Simulation summary

1. GaAs, Ga-site Sn paired with an As-on-Ga antisite defect, charge 0, spin 1/2, about Cs symmetry, nucleus: As with 3 Ga at 2.43 to 2.45 Å and 1 As at 2.51 Å, 2.51 Å from the atom with the most spin, mean of 2 alike: DD-PBE0 on HSE06 geometries (remark: the isotropic part lacks core polarization) A_iso(⁷⁵As) 86.2 MHz, b(⁷⁵As) (anisotropic hf term, A∥ = a + 2b) 27.4 MHz